- NaMgAs [P4/nmm], (101) surface, ending in Na over Mg, from the bulk band edges: DFT (r2SCAN) ionisation energy 3.5 eV